| compound | space group | system | theory | remark | result |
|---|---|---|---|---|---|
| Pd3AuZn4 | P4/mmm | - | PET-MAD-S 1.6 (machine-learned potential) | - | lowest Γ-point phonon frequency excluding acoustic modes (imaginary reported as negative) 49.70 cm^-1 |
| Zr3SiC | Pm-3m | - | MACE-MPA-0 (machine-learned potential) | - | lowest Γ-point phonon frequency excluding acoustic modes (imaginary reported as negative) 97.17 cm^-1 |
| NaRhSe2 | R-3m | - | PET-MAD-S 1.6 (machine-learned potential) | - | lowest Γ-point phonon frequency excluding acoustic modes (imaginary reported as negative) 127.3 cm^-1 |
| Li2TlAlSe2S2 | C2 | - | DFT (r2SCAN) | - | lowest Γ-point phonon frequency excluding acoustic modes (imaginary reported as negative) 66.67 cm^-1 |
| SnBr3 | C2/m | - | rVV10 | - | lowest Γ-point phonon frequency excluding acoustic modes (imaginary reported as negative) 21.28 cm^-1 |
| Zn2AlBiO6 | R3 | -2% biaxial strain in the (11-20) plane | DFT (PBEsol) | - | lowest Γ-point phonon frequency excluding acoustic modes (imaginary reported as negative) 124.5 cm^-1 |
| Hf2TaTiN2 | Amm2 | - | PET-MAD-S 1.6 (machine-learned potential) | - | lowest Γ-point phonon frequency excluding acoustic modes (imaginary reported as negative) -27.47 cm^-1 |
| Cs4GaI5 | I4 | - | DFT (PBEsol) | - | lowest Γ-point phonon frequency excluding acoustic modes (imaginary reported as negative) 24.23 cm^-1; orientationally averaged electronic relative permittivity ε_r,∞ 3.334; orientationally averaged refractive index in the long-wavelength limit 1.826; extraordinary minus ordinary refractive index -0.043 |
| RbBeSb | P-6m2 | - | DFT (PBEsol) | - | lowest Γ-point phonon frequency excluding acoustic modes (imaginary reported as negative) 69.88 cm^-1 |
| PdPtIn2 | Fm-3m | on the lattice of PdNiIn2 | hybrid DFT (HSE06) | - | lowest Γ-point phonon frequency excluding acoustic modes (imaginary reported as negative) 106.9 cm^-1 |
| LaCuZnAl2 | I-4m2 | - | DFT (PBEsol) | - | lowest Γ-point phonon frequency excluding acoustic modes (imaginary reported as negative) 44.36 cm^-1 |
| iron thiochromite | C2/m | at 3 GPa | DFT (r2SCAN) | - | lowest Γ-point phonon frequency excluding acoustic modes (imaginary reported as negative) 123.4 cm^-1 |
| Sc2Se | I4/mmm | on the lattice of Sc2Te | hybrid DFT (HSE06) | - | lowest Γ-point phonon frequency excluding acoustic modes (imaginary reported as negative) 79.74 cm^-1 |
| TlZnInCl6 | P312 | - | DFT (PBEsol) | - | lowest Γ-point phonon frequency excluding acoustic modes (imaginary reported as negative) 37.86 cm^-1; orientationally averaged electronic relative permittivity ε_r,∞ 3.518; orientationally averaged refractive index in the long-wavelength limit 1.875; extraordinary minus ordinary refractive index -0.029 |
| GaIn4As3P2 | R3m | at 1 GPa | DFT (PBEsol) | - | lowest Γ-point phonon frequency excluding acoustic modes (imaginary reported as negative) 32.36 cm^-1 |
| NbMo7 | Im-3m | - | DFT (PBEsol) | - | lowest Γ-point phonon frequency excluding acoustic modes (imaginary reported as negative) 154.1 cm^-1; electron-phonon coupling strength λ 0.338; conduction-electron mean free path at room temperature 15.27 nm |
| AgCuCdSnSeS3 | P1 | - | DFT (r2SCAN) | - | lowest Γ-point phonon frequency excluding acoustic modes (imaginary reported as negative) 42.69 cm^-1 |
| LuAl2N3 | Imm2 | - | DFT (PBEsol) | - | lowest Γ-point phonon frequency excluding acoustic modes (imaginary reported as negative) 157.3 cm^-1; orientationally averaged electronic relative permittivity ε_r,∞ 5.697; orientationally averaged refractive index in the long-wavelength limit 2.387 |
| PNO2F6 | Cmmm | at 1.5 GPa | HSE06+D3 | - | lowest Γ-point phonon frequency excluding acoustic modes (imaginary reported as negative) 32.76 cm^-1 |
| yttrium oxide fluoride | F-43m | on the lattice of LaOF | PET-OMat-S (machine-learned potential) | - | lowest Γ-point phonon frequency excluding acoustic modes (imaginary reported as negative) 88.97 cm^-1 |
| CeAg2Cd | Fm-3m | - | DFT (PBEsol) | - | lowest Γ-point phonon frequency excluding acoustic modes (imaginary reported as negative) 75.94 cm^-1 |
| Rb2AcYS4 | P2/m | - | SevenNet-l3i5 (machine-learned potential) | - | lowest Γ-point phonon frequency excluding acoustic modes (imaginary reported as negative) 54.36 cm^-1 |
| Mn2VO4 | C2/m | - | MACE-MPA-0 (machine-learned potential) | not the ground state | lowest Γ-point phonon frequency excluding acoustic modes (imaginary reported as negative) 106.6 cm^-1 |
| PbSc2GeO6 | R3 | - | DFT (PBEsol) | - | lowest Γ-point phonon frequency excluding acoustic modes (imaginary reported as negative) 72.14 cm^-1 |
| Ti2NbCu | Fm-3m | - | hybrid DFT (HSE06) | - | lowest Γ-point phonon frequency excluding acoustic modes (imaginary reported as negative) 180.6 cm^-1 |
| Cr3Co4Ge2 | P-3m1 | - | PET-OMat-S (machine-learned potential) | - | lowest Γ-point phonon frequency excluding acoustic modes (imaginary reported as negative) 108.5 cm^-1 |
| CdHfN2 | R-3m | on the lattice of MgHfN2 | DFT-LDA | - | lowest Γ-point phonon frequency excluding acoustic modes (imaginary reported as negative) 106.5 cm^-1 |
| SrIrZn | Imma | - | DFT (PBEsol) | - | lowest Γ-point phonon frequency excluding acoustic modes (imaginary reported as negative) 40.05 cm^-1 |
| Ge2BiGaSe5 | Cm | on the lattice of Ge2BiSbSe5 | DFT (r2SCAN) | - | lowest Γ-point phonon frequency excluding acoustic modes (imaginary reported as negative) -138.3 cm^-1 |
| AlVO4 | P2/c | - | DFT (r2SCAN) | - | lowest Γ-point phonon frequency excluding acoustic modes (imaginary reported as negative) 127.4 cm^-1; orientationally averaged electronic relative permittivity ε_r,∞ 6.267; orientationally averaged refractive index in the long-wavelength limit 2.503 |
| Na2CdZrO4 | I-4 | - | MACE-MPA-0 (machine-learned potential) | - | lowest Γ-point phonon frequency excluding acoustic modes (imaginary reported as negative) 111.1 cm^-1 |
| 2H-tungsten(IV) selenide | - | - | SevenNet-l3i5+D3(BJ) (machine-learned potential) | - | lowest Γ-point phonon frequency excluding acoustic modes (imaginary reported as negative) 16.50 cm^-1 |